First-principles data

compound	space group	system	functional	remark	result
Ag8Zr	I4/mmm	-	HSE06	-	V/N 18 Å³/atom
HfNb2WC3	R3m	6 GPa	revTPSS	-	electronic DOS in a window of about ±0.2 eV centered on the Fermi energy 0.410 states/eV per atom
ZrCuGe	P4/nmm	-	BLYP	-	electronic DOS in a window of about ±0.2 eV centered on the Fermi energy 0.429 states/eV per atom
Ta3FeCo7Sn	R3m	-	MACE-MPA-0 (machine-learned potential)	-	V/N 13 Å³/atom
FeAlGe	P42/mmc	-	PBEsol	-	polycrystalline shear wave velocity 3.785 km/s; Debye temperature (elastic) 515.3 K
ZnPbTeO6	P312	-	r2SCAN	-	electronic DOS in a window of about ±0.2 eV centered on the Fermi energy 0.227 states/eV per atom
Mg4Au3Sb	I4/mmm	-	PET-MAD-S 1.6 (machine-learned potential)	doubtful: it relaxed to a cell whose proportions differ from the given one's by over 8%	Voigt–Reuss–Hill shear modulus 13.38 GPa; VRH Young's modulus 37.60 GPa; second-order elastic constant C11 96.52 GPa; second-order elastic constant C12 37.50 GPa; second-order elastic constant C13 63.39 GPa; second-order elastic constant C33 75.01 GPa
Na3LiSe4	Amm2	-	PBEsol	without LO-TO splitting	maximum zone-center phonon frequency (no LO-TO splitting) 362 cm-1
C4Cl4S3	P-1	-	rVV10	-	calculated Eg^dir 1.575 eV
Na2PdO3	C2/m	-	r2SCAN	-	CBM effective mass 1.40 m_e
B19 VPt	-	-	r2SCAN	-	electronic DOS in a window of about ±0.2 eV centered on the Fermi energy 0.968 states/eV per atom; ⟨vF⟩ 3.252 10⁵ m/s
NiAl3	Pmmm	+1.6% biaxial strain in the (001) plane	EAM (force field)	-	V/N 14 Å³/atom
Hf2Zr2CrN5	Immm	non-spin-polarized	r2SCAN	-	V/N 11 Å³/atom
Ru2Sn3Pb	Fmm2	-	optB86b-vdW	-	electronic DOS in a window of about ±0.2 eV centered on the Fermi energy 0.741 states/eV per atom
Ti4FeCo3	I4/mmm	ordering with I4/mmm symmetry, 50% of pairs unlike	EAM (force field)	-	polycrystalline shear wave velocity 2.441 km/s; Debye temperature (elastic) 338.9 K
TiW2AlC2	P63/mmc	-	HSE06	doubtful: it includes the strain energy of another functional's geometry	E_form -0.4 eV per atom
CuAlF4	P-43m	2 GPa	LDA	doubtful	reciprocal of the direction-averaged inverse hole effective mass 7.158 m_e
C3H6N10O3	P1	6 GPa	HSE06+D3(BJ)	-	calculated Eg 2.0 eV
CaLaAuSSe2	Cmcm	-	HSE06	-	calculated Eg 2.0 eV
FeB-type MnB	Pnma	spins parallel	r2SCAN	-	highest spin magnetic moment among all atomic sites 2.205 μ_B
Cu6InGe	P4/mmm	-	HSE06	-	electronic DOS in a window of about ±0.2 eV centered on the Fermi energy 0.201 states/eV per atom
alpha-O	-	-	r2SCAN+rVV10	doubtful: a reported test of magnetic order or of stability may not show what is said of it	total magnetic moment per atom 1.0 μB per atom
SrCF	C2/m	(001) in-plane biaxial strain of -4.5%	PBEsol	-	calculated Eg^dir 3.738 eV
Mn2FeAs	F-43m	under uniaxial strain of -0.5% in the [111] direction	PBEsol	-	lattice parameter along the a axis 5.633 angstrom; density 8.945 g/cm3; mean nearest-neighbour (NN) spacing 2.427 angstrom; shortest As–neighbor distance in the first coordination shell 2.425 angstrom; longest As–neighbour distance in the first coordination sphere 2.443 angstrom; average transverse strain 0.138 %